Calculated properties

Q: What does AM05 give for a neutral vacant S site in a sheet of Hf3S3Se2Te (36-atom supercell) (remark: doubtful)?
A: The M_tot per cell is 0.000 μB.

Q: What does PBEsol give for the (100) surface of BaSrAu4 (Immm) (7.1 Å film)?
A: The surface energy σ is 0.80 J m⁻².

Task: estimate the LDA result for a Sb atom occupying a S lattice site (site 2 of 4) in SnHf3S4Se4 (No. 156) (1 in every 12 substituted).
Answer: calculated gap between the highest occupied and lowest unoccupied levels 0.000 eV

Task: estimate the WC result for Mo8W2Nb (No. 12).
Answer: electronic density of states near the Fermi level (within about 0.4 eV) 0.574 states/eV per atom

Task: estimate the PBEsol+D3 result for CuSrGe (No. 198) (remark: doubtful: the average over energy may be far from the value at the Fermi level itself, and can even change the other way).
Answer: electronic density of states near the Fermi level (within about 0.4 eV) 0.482 states/eV per atom

Q: What does PBEsol give for Sn2Pb3Se5S (C2/m)?
A: The average volume per atom is 28.3 A^3/atom.

Task: estimate the LDA result for CdHg4Te5 (I-4m2) (remark: doubtful: it includes the strain energy of another functional's geometry).
Answer: heat of formation -0.18 eV atom⁻¹

Q: What does PBEsol give for a Si atom occupying a Ge lattice site in SnMn3Ge2 (No. 191) (1 in every 12 substituted)?
A: The substitution energy is -0.26 eV.

Q: What does HSE06 give for Sn2Si3Ge2C (No. 6) (remark: doubtful: it includes the strain energy of another functional's geometry)?
A: The ΔE_mix vs. Pm Sn2Ge5C and Pm Sn2Si5C is -18.95 meV per atom.

Q: What does r2SCAN give for a Nb atom occupying a Mo lattice site in Zn4MoZr (No. 216) (1 in every 4 substituted)?
A: The lattice parameter a is 7.130 Å, the mean dopant-site bond length (CN = 16) is 3.003 Å and the lattice volume change on a per-atom basis is 1.108 %.

Task: estimate the LDA result for a CaNaP(110) slab (No. 216) (19.0 Å thick film).
Answer: ionization potential (IP) 4.06 eV

Task: estimate the r2SCAN result for an Au atom occupying a Zn lattice site in Al2ZnCu4Ti (No. 123) (1 in every 4 substituted).
Answer: substitution energy 0.20 eV